DFT results

compound, system, method, shortest adsorbate-to-substrate C–Ru bond distance [Å], adsorbate C–H bond length [Å]
CH3* on Ru(0001) with C5H5 preadsorbed at 1.9 nm⁻², 1.59 nm² cell, rev-vdW-DF2, 2.29, 1.12